First-principles data

extra H atom at an interstitial site in an m-HfO2(010) stack between TiN(001) electrodes, O-enriched by 7.5 per nm², 2.1 Å from the outermost atomic plane of the electrode at interface 1, 9.4×10¹³ cm⁻² by LAK (remark: one site in one model; only its sign was checked against measurements) → shift of the electron barrier (positive if the effective work function rises) -0.01 eV